First-principles data

Within DFT (r2SCAN), orthorhombic LaAgAu (Imm2) (substrate: Si(001)) is found to have a lattice mismatch strain with Si(001) at the best simple match of 6.4 % and an area of the smallest cell lattice-matched to silicon (001) to within 2% of 178 Å².
Within DFT (r2SCAN), Th2Ru5B4 (Fmmm) (substrate: Si(001)) is found to have a lattice mismatch strain with Si(001) at the best simple match of 13.6 % and an area of the smallest cell lattice-matched to silicon (001) to within 2% of 178 Å².